{"formula": "CdAl2Bi2", "sg": "Cmmm", "xc": "r2SCAN+D3(BJ)-ATM", "remark": "doubtful: it includes the strain energy of another functional's geometry", "formation energy [eV per atom]": 0.32}
{"formula": "orthorhombic SnReS4", "sg": "Imma, orthorhombic", "xc": "MACE-MPA-0 (machine-learned potential)", "formation energy [eV per atom]": -0.31}
{"formula": "orthorhombic HgSnSeTe", "sg": "Ima2, orthorhombic", "xc": "SevenNet-0 (machine-learned potential)", "formation energy [eV per atom]": -0.18}
{"formula": "rhombohedral Hf2ZrV2O10", "sg": "R3m, rhombohedral", "xc": "DFT (PBEsol)", "formation energy [eV per atom]": -2.97}